Simulation summary

1. amorphous Al<sub>2</sub>O<sub>3</sub> surface with 7.2 F atoms per nm², bis(ethylcyclopentadienyl)ruthenium adsorbed on a full inhibitor layer of aniline (bound by aniline → aniline*; 0.9 per nm²), A = 1.11 nm² per cell: r2SCAN+rVV10 (remark: one patch of a glass that a learned potential made; the slab has a lower form) shortest H–F distance between the molecule and the surface (H in the molecule, F in the surface) 2.30 Å, vertical position of the precursor's Ru atom relative to the topmost non-hydrogen atom of the unperturbed layer, positive above 2.3 Å, Bader net charge of the adsorbate 0.02 e